transition-state theory on ωB97M-V//r²SCAN+rVV10 predicts that HfCl4 adsorbed on a full inhibitor layer of aniline (bound by aniline + OH* → C6H6N* + H2O; 4.6 per nm²), less one molecule per cell, on m-HfO2(-111) with surface hydroxyls present as bridging OH (2.3 nm⁻²) and terminal OH (2.3 nm⁻²) (1.31 nm² cell) (remark: not checked against measurements; with estimated vibrations) has a kB T² d ln k_des/dT for molecular desorption at 250 °C of 0.67 eV, a log10 of the molecular desorption rate constant in s⁻¹ at 150 °C of 10.4, a log10 of the molecular desorption rate constant in s⁻¹ at 250 °C of 11.9 and a log10 of the molecular desorption rate constant in s⁻¹ at 350 °C of 13.0.
transition-state theory on r²SCAN+rVV10 gives (cyclopentadienyl)tris(dimethylamido)hafnium adsorbed on (2×2) oxygen-covered Ru(0001) surface (¼ ML in threefold hcp sites) (1.01 nm² cell) (remark: not checked against measurements; crowded by its periodic images; the adsorbed molecule has a nearly broken bond) a kB T² d ln k_des/dT for molecular desorption at 250 °C of 2.40 eV, a log10 of the pre-exponential factor for molecular desorption in s⁻¹ at 250 °C of 23.8, a log10 of the molecular desorption rate constant in s⁻¹ at 150 °C of -4.8, a log10 of the molecular desorption rate constant in s⁻¹ at 250 °C of 0.7, a log10 of the molecular desorption rate constant in s⁻¹ at 350 °C of 4.4 and a log10 of the molecular desorption rate constant in s⁻¹ at 450 °C of 7.0.